Computed values

Calculations on monoclinic Nb2Mo2SeS5 (Pm, #6) with GFN1-xTB (tight binding) yield a bulk elastic modulus of 71 GPa.